First-principles data

compound, symmetry, functional, remark, "mixing enthalpy (reference states: V and Zr, both in space group Im-3m) [meV per atom]"
VZr, Pm-3m, r2SCAN, doubtful: it includes the strain energy of another functional's geometry, -50.96